First-principles data

orthorhombic CaAg2 [Imma, #74], (111) surface orientation, in-plane transport direction orthogonal to [1-10], no grain boundaries, purely diffuse surface scattering
functional: r2SCAN + a Boltzmann size-effect model
remark: not checked against measurements; its bulk resistivity comes from a calculation that missed its lab check
electrical resistivity as a 5 nm thin film at 295 K: 22.0 μΩ·cm
electrical resistivity as a 10 nm thin film at 295 K: 15.4 μΩ·cm
electrical resistivity as a 20 nm thin film at 295 K: 11.7 μΩ·cm

orthorhombic LiRh3 [Imm2, #44], (110) surface orientation, in-plane transport direction orthogonal to [001], no grain boundaries, purely diffuse surface scattering
functional: r2SCAN + a Boltzmann size-effect model
remark: not checked against measurements; its bulk resistivity comes from a calculation that missed its lab check
electrical resistivity as a 5 nm thin film at 295 K: 27.9 μΩ·cm
electrical resistivity as a 10 nm thin film at 295 K: 22.7 μΩ·cm
electrical resistivity as a 20 nm thin film at 295 K: 20.0 μΩ·cm

LiIr3 [Imm2], (111) top surface, current in that plane and perpendicular to [10-1], single crystal with fully diffuse surfaces
functional: r2SCAN + a Boltzmann size-effect model
remark: not checked against measurements; its bulk resistivity comes from a calculation that missed its lab check
electrical resistivity as a 5 nm thin film at 295 K: 33.4 μΩ·cm
electrical resistivity as a 10 nm thin film at 295 K: 27.7 μΩ·cm
electrical resistivity as a 20 nm thin film at 295 K: 24.7 μΩ·cm